| Compound | Symmetry | System | Functional | Remark | Result |
|---|---|---|---|---|---|
| Cu2GeSSe2 | Imm2 | (100) surface, 11.7 Å film | PET-MAD-S 1.6 (machine-learned potential) | - | surface energy 0.35 J m⁻² |
| MgFeIr2 | P4/mmm | Ru substituting for Fe, 1 in 8 | r2SCAN | - | density of states within about 0.4 eV of the Fermi energy 0.702 states/eV per atom; electron spin polarization in an energy window around EF 2.88 %; total spin moment ms of the cell 2.132 Bohr magnetons; largest on-site spin moment 3.166 Bohr magnetons |
| BiAu₂Sr₂ | #65 | (110) facet, 4.5 Å slab | PBEsol | - | density of states within about 0.2 eV of the Fermi energy 0.395 states/eV per atom |
| Al₇Ag₄Ca₃ | #2 | neutral Ca-site vacancy (V_{Ca}) (17-fold site), 28-atom supercell, elemental reference states | SevenNet-l3i5 (machine-learned potential) | - | defect formation enthalpy ΔHf 2.25 eV |
| NiPdSb | #216 | (110) facet, 10.4 Å slab | TM | doubtful: it includes the strain energy of another functional's geometry | surface energy 1.43 J m⁻² |
| WIr2Al | P4/mmm | - | r2SCAN | - | formation energy per atom -0.66 eV atom⁻¹ |
| Sn₂Ni₄Sr | #140 | (101) facet, 8.2 Å slab | HSE06 | - | WF 3.63 eV |
| NiRhZrMg | #216 | neutral antisite Rh on the Zr sublattice (Rh_{Zr}), 32-atom supercell, elemental reference states | AM05 | - | defect formation enthalpy ΔHf 1.51 eV |
| Pd₄YMg₃ | #123 | Lu-on-Y substitution (Lu_{Y}), substituted fraction x = 1/4 | MACE-MPA-0 (machine-learned potential) | - | ΔE_sub -0.30 eV |
| InNiY₂ | - | film, in (110) orientation,, approximately 7 Å thick, indexed in the ordered unit cell, with Mg on the outermost In sites | r2SCAN | - | WF 3.39 eV |
| MgCd3HgSeTe4 | Cm | - | HSE06 | - | bulk modulus 41 GPa |
| Ti₃S₄Se₂ | #156 | Te-on-Se substitution (Te_{Se}) (site 2 of 2), substituted fraction x = 1/8 | rVV10 | - | density of states within about 0.4 eV of the Fermi energy 0.339 states/eV per atom |
| Cd₄S₃Se | #31 | Ga-on-Cd substitution (Ga_{Cd}) (site 1 of 3), substituted fraction x = 1/16 | PBEsol | - | ΔE_sub 0.73 eV |
| Ba2CrNbO6 | Fm-3m | - | r2SCAN | not the ground state | theoretical band gap Eg 1.85 eV |
| Zr₆HfSc | #187 | W-on-Zr substitution (W_{Zr}) (site 1 of 2), substituted fraction x = 1/18 | HSE06 | - | ΔE_sub 1.56 eV |
| In₂SeS | #31 | (100) facet, 10.1 Å slab | r2SCAN | - | surface energy 0.56 J m⁻² |